Simulation summary

According to GGA-PBE, the (110) surface of L10 FePt (P4/mmm) (5.7 Å film) has a vacuum work function of 5.00 eV.

According to GGA-PBEsol, Cd2Zn2Se3Te(010) (Cm) (film 8.4 angstroms in thickness) has a nearest-neighbor distance averaged over all atoms of 2.484 Å, an extent of the slab's atomic coordinates along the surface normal of 7.544 Å and a smallest interatomic separation of 2.380 Å.